CsLiCdSe2 [I-4m2], (001) surface by r2SCAN+rVV10 => E$_{vac}$ − E$_{VBM}$ 3.0 eV